First-principles data

Within r²SCAN+rVV10, BaLa3SnSe3 (Pm-3m, cubic) is found to have a magnetic moment of 0.00 μ_B/atom.